According to GGA-PBE, AlGa2GdO6 in Cm, no. 8 has a formation energy of -2.44 eV/atom.